Within HSE06 ΔSCF on r²SCAN+rVV10 geometries, a Cl atom (in BCl; bonded to B; accepting an H bond from O) of the adsorbed product of the step O-H* + O-BCl2* → (O)2BCl* + HCl (earlier: BCl3 binds at O-H and loses Cl as HCl) on OH-terminated α-cristobalite SiO₂(101) bearing 4.9 single Si–OH groups per square nanometer (coverage 0.61 × 10¹⁴ cm⁻²) (remark: its lab check passed, but had no case like this; the product may have lower forms) is found to have a BE(Cl 2p3/2) relative to E_vac of the surface prior to adsorption (single-line experimental calibration) of 205.88 eV.

Within LAK ΔSCF on r²SCAN geometries, an O atom (neighbours Ga at 1.83 Å (which has 4 O), Zn at 1.97 Å (4 O), Zn at 2.07 Å (4 O), Zn at 2.31 Å (4 O)) in amorphous Ga-Zn oxide (Ga:Zn = 1:1) (defect-free, quenched sample 3) (remark: not checked against measurements; a learned potential made the glass) is found to have an O 1s chemical shift in binding energy, referenced to the average of all O sites in the defect-free film of -0.26 eV.

A Zn atom (bonded to 4 O; 2.67 Å from the defect) at an O vacancy holding two H (charge 0; as two H on metals; the missing O was bonded to 1 Ga and 3 Zn; nearest metals Zn at 2.0 Å, Ga at 2.2 Å, Zn at 2.3 Å, Zn at 2.3 Å and Ga at 3.3 Å) in a-GaZnO (Ga:Zn = 1:2) was studied in r2SCAN meta-GGA (remark: such values missed their lab check; a learned potential made the glass), where its ⁶⁷Zn C_Q equals -15.9 MHz and its EFG tensor asymmetry equals 0.58.

A Ga-on-Ru substitution (GaRu) in Al₃Ru₂ (space group I4/mmm) (Δμ_i ≤ 0 and vacancy E_f ≥ 0 as the only bounds on the rich limits, no limits from other compounds) was studied in r2SCAN meta-GGA (remark: not checked against measurements), where its dissolution energy of Ga from bulk Ga (Ru-rich) equals 1.81 eV and its dissolution energy of Ga from bulk Ga (Al-rich) equals -0.11 eV.